DFT results

| compound | system | method | remark | ground-state spin multiplicity |
|---|---|---|---|---|
| gaseous Ni(NH2)2⁺ | cation of: diamidonickel | ωB97M-V//ωB97X-D3(BJ) | a ground state's spin is unsure; spin-contaminated | 2 |
| gaseous [MoF4]2 | - | ωB97M-V//PBE0-D3(BJ) | a ground state's spin is unsure | 5 |
| gaseous W(NHSiH2NHSiH2Cl)Cl4 | - | ωB97M-V//ωB97X-D3(BJ) | - | 2 |
| gaseous AlCl(OH)⁻ | anion of: chloro(hydroxo)aluminium | ωB97M-V//ωB97X-D3(BJ) | - | 1 |